Calculated properties

ordered W₀.₅Mo₀.₅Si₂, (100) film, thickness ≈ 8 Å, indexed as {001} in the underlying tetragonal cell by RPBE => density of states N(E) averaged over approximately EF ± 0.2 eV 0.543 states/eV per atom
MoRu [P-6m2] by LDA (VWN) => density of states N(E) averaged over approximately EF ± 0.2 eV 0.895 states/eV per atom, Fermi-surface average of vF 5.135 10⁵ m/s
Sn, (110) film, roughly 12 angstroms thick by PBEsol => density of states N(E) averaged over approximately EF ± 0.2 eV 0.568 states/eV per atom
NbS₂ [P6₃mc] by PBE+D3(BJ) => density of states N(E) averaged over approximately EF ± 0.2 eV 0.558 states/eV per atom
MoW₂Ge₂Si₄ (010) [Imm2], t_film = 19.6 Å by r2SCAN => density of states N(E) averaged over approximately EF ± 0.2 eV 0.381 states/eV per atom
Mo₃B₂ (100) [P4/mbm], t_film = 12.1 Å by r2SCAN => density of states N(E) averaged over approximately EF ± 0.2 eV 0.510 states/eV per atom
NbScB₂ (100) [Pmn2₁], t_film = 6.3 Å by PBE => density of states N(E) averaged over approximately EF ± 0.2 eV 0.461 states/eV per atom
NbP (11-20) [P-6m2], t_film = 8.2 Å by r2SCAN => density of states N(E) averaged over approximately EF ± 0.2 eV 0.458 states/eV per atom
ordered W₀.₂₅Mo₀.₇₅ [C2/m] by r2SCAN => density of states N(E) averaged over approximately EF ± 0.2 eV 0.505 states/eV per atom
TaNbW2O8 [Cmm2], (010) surface, 10.5 Å film by PBE => density of states N(E) averaged over approximately EF ± 0.2 eV 0.410 states/eV per atom
ZnPdMg₄ (100) [C2/m], t_film = 5.0 Å by PBE => density of states N(E) averaged over approximately EF ± 0.2 eV 0.500 states/eV per atom
PdHf₂ (110) [I4/mmm], t_film = 11.5 Å by PBEsol (remark: doubtful) => density of states N(E) averaged over approximately EF ± 0.2 eV 0.791 states/eV per atom